According to r²SCAN, a Zn atom (with a share of the trapped electrons; neighbours O at 1.88, 2.14 and 2.14 Å; nearest metal In at 2.60 Å; 3.89 Å from the defect) at an O vacancy holding one H (charge -1; as H on metal; the missing O was bonded to 1 In and 2 Ga; nearest metals Ga at 1.6 Å, In at 2.3 Å, Ga at 2.6 Å, Zn at 3.5 Å and Ga at 3.5 Å) in InGaZnO4 in a low-density amorphous state at 5.53 g/cm³ (remark: not checked against measurements; a learned potential made the glass; metals trap two of the electrons, and in HSE06 such forms are almost never as stable as charge +1; includes a lasting rearrangement of the glass; without the cell's charged background, about 0.2 eV higher per unit of positive charge; with the core hole its sign may differ) has an initial-state Zn 1s core-level shift (CLS) from the mean Zn binding energy in the defect-free film of 0.64 eV and a change in the atom's initial-state Zn 1s binding energy on introducing the defect of 0.57 eV.
According to r²SCAN, a Zn atom (bonded to 4 O; 3.36 Å from the defect) at interstitial H (charge -1; as H on metal; nearest metals Zn at 1.6 Å, Zn at 1.7 Å, In at 2.6 Å, Ga at 2.9 Å and Zn at 3.2 Å) in amorphous indium gallium zinc oxide with an atomic ratio of In:Ga:Zn = 2:1:1 (remark: not checked against measurements; a learned potential made the glass; usually not the lowest form at this charge; includes a lasting rearrangement of the glass; without the cell's charged background, about 0.2 eV higher per unit of positive charge; with the core hole its sign may differ) has an initial-state Zn 1s core-level shift (CLS) from the mean Zn binding energy in the defect-free film of 0.15 eV and a change in the atom's initial-state Zn 1s binding energy on introducing the defect of 0.11 eV.
At the r²SCAN level, a Zn atom (bonded to 4 O; 3.47 Å from the defect) at an O vacancy holding one H (charge +1; as H on metal; the missing O was bonded to 1 In and 3 Zn; nearest metals Zn at 1.8 Å, In at 2.1 Å, Zn at 2.3 Å, Zn at 2.5 Å and Zn at 3.6 Å) in amorphous indium gallium zinc oxide with an atomic ratio of In:Ga:Zn = 1:1:2 (remark: not checked against measurements; a learned potential made the glass; without the cell's charged background, about 0.2 eV higher per unit of positive charge; with the core hole its sign may differ) shows an initial-state Zn 1s core-level shift (CLS) from the mean Zn binding energy in the defect-free film of -0.09 eV and a change in the atom's initial-state Zn 1s binding energy on introducing the defect of 0.10 eV.
According to r²SCAN, a Zn atom (bonded to 4 O; 2.35 Å from the defect) at interstitial H (charge +1; as a hydroxyl; nearest metals Zn at 2.3 Å, Zn at 2.6 Å, Zn at 2.7 Å, In at 2.8 Å and In at 2.8 Å) in amorphous In-Ga-Zn oxide (In:Ga:Zn = 4:2:3) (remark: not checked against measurements; a learned potential made the glass; without the cell's charged background, about 0.2 eV higher per unit of positive charge; with the core hole its sign may differ) has an initial-state Zn 1s core-level shift (CLS) from the mean Zn binding energy in the defect-free film of 0.40 eV and a change in the atom's initial-state Zn 1s binding energy on introducing the defect of 0.29 eV.
According to r²SCAN, a Zn atom (bonded to 4 O; 3.49 Å from the defect) at interstitial H (charge +1; as a hydroxyl; nearest metals Ga at 2.4 Å, Ga at 2.4 Å, Ga at 2.7 Å, Ga at 2.8 Å and Ga at 3.2 Å) in amorphous indium gallium zinc oxide with an atomic ratio of In:Ga:Zn = 1:2:1 (remark: not checked against measurements; a learned potential made the glass; includes a lasting rearrangement of the glass; without the cell's charged background, about 0.2 eV higher per unit of positive charge; with the core hole its sign may differ) has an initial-state Zn 1s core-level shift (CLS) from the mean Zn binding energy in the defect-free film of 0.24 eV and a change in the atom's initial-state Zn 1s binding energy on introducing the defect of -0.10 eV.
At the r²SCAN level, a Zn atom (bonded to 4 O; 3.53 Å from the defect) at an O vacancy (charge 0; the missing O was bonded to 2 In and 2 Zn; nearest metals In at 2.0 Å, Zn at 2.0 Å, Zn at 2.1 Å, In at 2.4 Å and Zn at 3.4 Å) in amorphous In-Zn mixed oxide with a molar In-to-Zn ratio of 1:2 (remark: not checked against measurements; a learned potential made the glass; it may ionize in a larger cell; with the core hole its sign may differ) shows an initial-state Zn 1s core-level shift (CLS) from the mean Zn binding energy in the defect-free film of 0.01 eV and a change in the atom's initial-state Zn 1s binding energy on introducing the defect of -0.04 eV.
According to r²SCAN, a Zn atom (neighbours O at 1.94, 1.97, 1.99 and 2.02 Å; nearest metal Ga at 2.86 Å; 2.21 Å from the defect) at interstitial H (charge +1; as a hydroxyl; nearest metals Zn at 2.2 Å, Zn at 2.4 Å, Zn at 2.4 Å, Ga at 2.6 Å and Zn at 2.8 Å) in amorphous indium gallium zinc oxide with an atomic ratio of In:Ga:Zn = 1:3:6 (remark: not checked against measurements; a learned potential made the glass; includes a lasting rearrangement of the glass; without the cell's charged background, about 0.2 eV higher per unit of positive charge; with the core hole its sign may differ) has an initial-state Zn 1s core-level shift (CLS) from the mean Zn binding energy in the defect-free film of 0.43 eV and a change in the atom's initial-state Zn 1s binding energy on introducing the defect of 0.41 eV.
According to r²SCAN, a Zn atom (bonded to 4 O; to 5 O without the defect; 3.38 Å from the defect) at interstitial H (charge -1; as H on metal; nearest metals Zn at 1.6 Å, Zn at 1.8 Å, In at 2.2 Å, Zn at 2.6 Å and Zn at 3.4 Å) in amorphous In-Zn oxide (In:Zn = 1:3) (remark: not checked against measurements; a learned potential made the glass; usually not the lowest form at this charge; includes a lasting rearrangement of the glass; without the cell's charged background, about 0.2 eV higher per unit of positive charge; with the core hole its sign may differ) has an initial-state Zn 1s core-level shift (CLS) from the mean Zn binding energy in the defect-free film of -0.15 eV and a change in the atom's initial-state Zn 1s binding energy on introducing the defect of -0.15 eV.